Computed values

Formula & Symmetry & Case & Functional & Result \\
\hline
BiSbTe$_3$ & C2/m & phosphorus substitutional on tellurium (P$_{Te}$) (next to 4 Te), 16.7% P doping & PBEsol & electronic density of states near the Fermi level (within about 0.4 eV) 0.432 states/eV per atom \\
BaPtGaSnGe & Aem2 & - & r2SCAN & electronic density of states near the Fermi level (within about 0.4 eV) 0.340 states/eV per atom; VRH shear modulus G 38.24 GPa; E$_{VRH}$ 97.60 GPa; Hill-averaged Poisson ratio 0.276; polycrystalline longitudinal sound velocity 3.839 km/s; v$_t$ (polycrystal) 2.135 km/s \\
Ca6Zn5Ga & C2/m & - & r2SCAN+SOC & electronic density of states near the Fermi level (within about 0.4 eV) 0.563 states/eV per atom \\
Nb$_3$S$_4$ (niobium sulfide) & P6$_3$/m & iron substitutional on niobium (Fe$_{Nb}$), 16.7% Fe doping & LDA & electronic density of states near the Fermi level (within about 0.4 eV) 0.472 states/eV per atom; spin polarization P close to the Fermi level -1.68 %; total spin magnetic moment of the cell 2.199 Bohr magnetons; largest local magnetic moment (spin contribution) 2.367 Bohr magnetons \\